Calculated properties

Within DFT (r2SCAN), tetragonal CeY2H6 (space group I4/mmm) (remark: the magnetic order is undecided) is found to have a maximum local magnetic moment of 0.93 μ_B, a magnetisation μ0M of 0.00 T, a modulus of the electron spin polarization P(EF) of 0.00 % and an energy of the lowest non-ferromagnetic order relative to the ferromagnetic state of -2 meV per magnetic atom.
Within r2SCAN+U, monoclinic FePO4 (space group C2) is found to have a shear modulus G of 9 GPa and a tensile modulus of 25 GPa.
tetragonal Fe2MnGe (space group P4/mmm) was studied in DFT (r2SCAN), where its shear modulus G equals 79 GPa and its tensile modulus equals 205 GPa.
Li4AgNiO3 (space group P4/mmm) was studied in DFT (r2SCAN), where its calculated electronic band gap equals 0.0 eV.
Within DFT (r2SCAN), monoclinic BeCN2 (space group Cc) is found to have a net spin moment of 0.0 μ_B/atom.
cubic FeCoP (space group F-43m) was studied in DFT (r2SCAN), where its volume equals 12 A^3/atom.
monoclinic Cu2CoScO5 (space group C2/m) was studied in r2SCAN+U, where its D_calc equals 5.19 g cm⁻³, its formation energy with respect to competing phases equals 98 meV/atom and its DOS(EF) equals 0.29 per eV per atom.
Cd2VO3(PO4) (space group P21) was studied in DFT (r2SCAN), where its net spin moment equals 0.0 μ_B/atom.
Rb2NiSe3 (space group Cmcm) was studied in DFT (r2SCAN), where its net spin moment equals 0.0 μ_B/atom.
Within r2SCAN+U, orthorhombic ScCrF5 (space group Imma) is found to have a D_calc of 2.55 g cm⁻³ and a formation energy with respect to competing phases of 68 meV/atom.
Within r2SCAN+rVV10, Re2RuZn2P3 (space group Pm) is found to have an E_form of -0.3 eV/atom.
orthorhombic Y2CuHfO6 (space group Pmc21) was studied in DFT (r2SCAN), where its D_calc equals 6.46 g cm⁻³, its formation energy with respect to competing phases equals 72 meV/atom and its cohesive energy of the solid equals 6.74 eV/atom.
SrCoSc2S6 (space group P63/mcm) was studied in DFT (r2SCAN) (remark: the magnetic order is undecided), where its net spin moment equals 0.0 μ_B/atom.
Within DFT (r2SCAN), tetragonal La3Ag3Al2 (space group P4/mmm) is found to have an E_form of -0.3 eV/atom.
Within DFT (r2SCAN), rhombohedral Co5AlSi2 (space group R-3m) is found to have a maximum local magnetic moment of 1.83 μ_B, a magnetisation μ0M of 0.75 T, a modulus of the electron spin polarization P(EF) of 47 % and an energy of the lowest non-ferromagnetic order relative to the ferromagnetic state of 35 meV per magnetic atom.
antiperovskite La3AlN (space group Pm-3m) was studied in DFT (r2SCAN), where its net spin moment equals 0.0 μ_B/atom.
AgPtAuO2 (space group P2/m) was studied in DFT (r2SCAN), where its D_calc equals 12.90 g cm⁻³ and its DOS(EF) equals 0.25 per eV per atom.
tetragonal AlPO4 (space group I41) was studied in DFT (r2SCAN), where its bulk modulus B0 equals 32 GPa. In the lab, AlPO4 (phase not stated) shows a bulk modulus of 36 GPa.
Within hybrid DFT (HSE06), orthorhombic Hf2N2S (space group Immm) is found to have an E_form of -1.8 eV/atom.
Within hybrid DFT (HSE06), triclinic HI2O5F (space group P1) is found to have a calculated electronic band gap of 4.5 eV.
trigonal VNiP8 (space group P-31c) (double counting: fixed, bands: r2scan, kelvin: 600) was studied in r2SCAN+DMFT at 600 K with a fixed double counting, where its magnetic-ion character at the poorer band edge in DMFT, set to 0 if gapless or if a wide band determines the gap equals 0.00 %.
Within DFT (r2SCAN), monoclinic NiB3 (space group P21) is found to have a calculated electronic band gap of 0.0 eV.
Within r2SCAN+U, tetragonal CuVF3 (space group P4mm) is found to have a D_calc of 4.06 g cm⁻³, a formation energy with respect to competing phases of 78 meV/atom and a DOS(EF) of 0.11 per eV per atom.
Within HSE06+D3, orthorhombic CuSnP (space group Pnma) is found to have a calculated electronic band gap of 0.0 eV.